Calculated properties

| compound | space group | case | method | remark | result |
|---|---|---|---|---|---|
| Hf2ZrSnSe8 | P3m1, #156 | substitutional S impurity at the Se site (site 2 of 8), 1 out of 24 | r²SCAN+D3(BJ) | - | a 3.772 Å; cell parameter along the c axis 24.80 Å; avg. dopant–NN distance (3 neighbors) 2.562 Å; change in cell volume per atom -0.444 % |
| Ba2UCu2S5 | C2/m, #12 | neutral vacancy on the Cu sublattice, calculated in a cell of 30 atoms | GGA-PBEsol | - | average nearest-neighbor outward relaxation at the defect site 0.051 Å; max. displacement of host atoms 0.117 Å |
| (100) Ir3Rh surface | I4/mmm, #139 | 5.7 Å slab | r²SCAN+rVV10 | - | E_surf 3.46 J/m² |
| Au7AgGa2Sb2 | I4/mmm | neutral Au vacancy (12-fold site), 24-atom cell, from the pure elements | GGA-PBEsol | - | formation energy E_f 0.68 eV |
| Ga2TeS | - | neutral Ga vacancy (next to 1 Ga and 3 S) in a sheet, 48-atom cell, from the pure elements | PET-MAD-S 1.6 (machine-learned potential) | - | formation energy E_f 2.05 eV |
| La3AgO6 | P2/m | - | RS-DDH | doubtful | theoretical maximum gap around the Fermi energy 2.768 eV |
| (010) Sr2PtZn surface | Amm2, #38 | 6.7 Å slab | GGA-PBEsol | doubtful | density of states within about 0.2 eV of the Fermi energy 0.534 states/eV per atom |
| Ti4Co5Ir3 | Pm | - | GGA-PBEsol | doubtful: the cell and its end members may not have kept one structure | E_mix (ref. TiIr2 and TiCo2, both Pnma) -2.202 meV atom⁻¹ |